Computed values

DFT-r2SCAN run on MnNiAl (Imma) finished: volume = 13.2 Å3/atom